Simulation summary

When the (11-20) surface of HfZrN2 (space group P63/mmc) (4.8 Å film) is calculated with HSE06, the workfunction is 3.3 eV.

When V2CrS6 (space group P-1) is calculated with SOGGA11, the density of states within about 0.4 eV of the Fermi energy is 0.574 states/eV per atom, the electron spin polarization in an energy window around EF is -8.69 % and the maximum site-projected spin moment is 1.927 Bohr magnetons.